{"formula": "orthorhombic MnRuO3(SO4)", "sg": "C2221, orthorhombic", "xc": "r2SCAN+U+rVV10", "max. atomic moment [μ_B]": 3.94, "saturation magnetisation μ_0M_s [T]": 0.00, "lowest energy among non-FM spin configurations, referenced to FM [meV per magnetic atom]": -89}
{"formula": "orthorhombic Zn2Ru2O5", "sg": "Cmc21, orthorhombic", "xc": "r2SCAN", "remark": "the magnetic order is undecided", "max. atomic moment [μ_B]": 0.62, "saturation magnetisation μ_0M_s [T]": 0.00, "unsigned degree of spin polarisation at EF [%]": 0.00}
{"formula": "AlRuO3", "sg": "P-1", "xc": "r2SCAN", "max. atomic moment [μ_B]": 0.69, "saturation magnetisation μ_0M_s [T]": 0.00, "lowest energy among non-FM spin configurations, referenced to FM [meV per magnetic atom]": -1}
{"formula": "monoclinic BiMnSiO5", "sg": "C2/c, monoclinic", "xc": "r2SCAN", "max. atomic moment [μ_B]": 3.17, "saturation magnetisation μ_0M_s [T]": 0.00, "lowest energy among non-FM spin configurations, referenced to FM [meV per magnetic atom]": -4}
{"formula": "monoclinic CrCo3P2", "sg": "P21/m, monoclinic", "xc": "r2SCAN", "max. atomic moment [μ_B]": 2.77, "saturation magnetisation μ_0M_s [T]": 0.00, "unsigned degree of spin polarisation at EF [%]": 0.00, "lowest energy among non-FM spin configurations, referenced to FM [meV per magnetic atom]": -38}
{"formula": "tetragonal Sr3MnO5", "sg": "P4/mmm, tetragonal", "xc": "r2SCAN+U", "max. atomic moment [μ_B]": 2.53, "saturation magnetisation μ_0M_s [T]": 0.00, "lowest energy among non-FM spin configurations, referenced to FM [meV per magnetic atom]": -66}
{"formula": "hexagonal dysprosium ferrite", "sg": "P63cm, hexagonal", "xc": "r2SCAN", "remark": "4f moments left out", "max. atomic moment [μ_B]": 3.70, "saturation magnetisation μ_0M_s [T]": 0.00, "lowest energy among non-FM spin configurations, referenced to FM [meV per magnetic atom]": -203, "expt.": "DyFeO3 (orthorhombically distorted perovskite, Pnma): saturation magnetisation = 0.01281 T"}
{"formula": "monoclinic NaRuO(AsO4)", "sg": "C2/c, monoclinic", "xc": "r2SCAN", "max. atomic moment [μ_B]": 0.76, "saturation magnetisation μ_0M_s [T]": 0.00, "lowest energy among non-FM spin configurations, referenced to FM [meV per magnetic atom]": -129.2}
{"formula": "orthorhombic Y4Cu3WO12", "sg": "P21212, orthorhombic", "xc": "r2SCAN+U", "remark": "the magnetic order is undecided", "max. atomic moment [μ_B]": 0.66, "saturation magnetisation μ_0M_s [T]": 0.05, "lowest energy among non-FM spin configurations, referenced to FM [meV per magnetic atom]": -32}
{"formula": "tetragonal NiMnTi2N4", "sg": "P4/mmm, tetragonal", "xc": "r2SCAN", "max. atomic moment [μ_B]": 3.26, "saturation magnetisation μ_0M_s [T]": 0.56, "unsigned degree of spin polarisation at EF [%]": 4, "lowest energy among non-FM spin configurations, referenced to FM [meV per magnetic atom]": -204}
{"formula": "ScCoNi3As4", "sg": "Pm", "xc": "r2SCAN+rVV10", "remark": "the magnetic order is undecided", "max. atomic moment [μ_B]": 0.85, "saturation magnetisation μ_0M_s [T]": 0.03, "unsigned degree of spin polarisation at EF [%]": 3, "lowest energy among non-FM spin configurations, referenced to FM [meV per magnetic atom]": 0.0}
{"formula": "Y4MoFe7Si8", "sg": "C2", "xc": "r2SCAN", "max. atomic moment [μ_B]": 2.64, "saturation magnetisation μ_0M_s [T]": 0.65, "unsigned degree of spin polarisation at EF [%]": 12, "lowest energy among non-FM spin configurations, referenced to FM [meV per magnetic atom]": 29}